DFT results

r2SCAN + SOC predicts that holes in trigonal ordered MgTe0.5Se0.5 (#156) has a peak τ-scaled power factor σS²/τ at room temperature of 6.3 ×10¹⁰ W/(m K² s), a peak τ-scaled power factor σS²/τ at 600 K of 12 ×10¹⁰ W/(m K² s) and a peak τ-scaled power factor σS²/τ at 900 K of 18 ×10¹⁰ W/(m K² s). r2SCAN + SOC gives electrons in orthorhombic SrY2GeN4 (#63) a peak τ-scaled power factor σS²/τ at room temperature of 4.5 ×10¹⁰ W/(m K² s), a peak τ-scaled power factor σS²/τ at 600 K of 14 ×10¹⁰ W/(m K² s) and a peak τ-scaled power factor σS²/τ at 900 K of 27 ×10¹⁰ W/(m K² s). HSE06 + SOC predicts that electrons in α-CdP2 has a (S²σ/τ)_max at room temperature subject to abs(S) ≥ 100 μV/K of 9.6 ×10¹⁰ W/(m K² s). r2SCAN + SOC gives holes in orthorhombic AlPS4 (#16) a peak τ-scaled power factor σS²/τ at room temperature of 5.1 ×10¹⁰ W/(m K² s), a peak τ-scaled power factor σS²/τ at 600 K of 11 ×10¹⁰ W/(m K² s) and a peak τ-scaled power factor σS²/τ at 900 K of 15 ×10¹⁰ W/(m K² s). r2SCAN + SOC gives electrons in trigonal BaCu2SnS4 (#152) (remark: The undoped crystal's own electrons and holes change the coefficient by 10 μV/K or more up to 10¹⁸ per cm³ at 900 K, and the second set's often at heavier doping and lower temperature too. Those values hang on the gap, and on giving electrons and holes the same relaxation time. r2SCAN usually makes a gap too narrow. HSE06 gives these bands a gap of 1.60 eV) a peak τ-scaled power factor σS²/τ at room temperature of 1.5 ×10¹⁰ W/(m K² s), a peak τ-scaled power factor σS²/τ at 600 K of 4.1 ×10¹⁰ W/(m K² s) and a peak τ-scaled power factor σS²/τ at 900 K of 6.8 ×10¹⁰ W/(m K² s). r2SCAN + SOC predicts that holes in triclinic Na2SnGe2O6(OH)2 (#2) (remark: The holes are so heavy that they may hop rather than move in bands, which the calculation assumes) has a peak τ-scaled power factor σS²/τ at room temperature of 4.0 ×10¹⁰ W/(m K² s), a peak τ-scaled power factor σS²/τ at 600 K of 3.7 ×10¹⁰ W/(m K² s) and a peak τ-scaled power factor σS²/τ at 900 K of 4.8 ×10¹⁰ W/(m K² s). HSE06 + SOC predicts that holes in rhombohedral Y2(CN2)3 (#167) has a peak τ-scaled power factor σS²/τ at room temperature of 30 ×10¹⁰ W/(m K² s), a peak τ-scaled power factor σS²/τ at 600 K of 38 ×10¹⁰ W/(m K² s) and a peak τ-scaled power factor σS²/τ at 900 K of 37 ×10¹⁰ W/(m K² s). HSE06 + SOC predicts that electrons in orthorhombic perovskite BaTiO3 has a peak τ-scaled power factor σS²/τ at room temperature of 16 ×10¹⁰ W/(m K² s), a peak τ-scaled power factor σS²/τ at 600 K of 45 ×10¹⁰ W/(m K² s) and a peak τ-scaled power factor σS²/τ at 900 K of 76 ×10¹⁰ W/(m K² s).